Computed values

Compound & Space group & System & Functional & Remark & Result \\
\hline
RuCd$_{2}$C$_{6}$N$_{6}$ & P$\bar{3}$1m, No. 162 & As$_\text{N}$, dopant: As, 16.7% & HSE06 & - & mean dopant–nearest-neighbour distance 1.749 Å; relative change in volume per atom 26.35 % \\
Cs$_{2}$AgAuCl$_{6}$ & I4/mmm, No. 139 & I$_\text{Cl}$ (next to 1 Au), 1 of 18 replaced & r²SCAN & doubtful: two programs disagree under PBEsol & mean dopant–nearest-neighbour distance 2.620 Å \\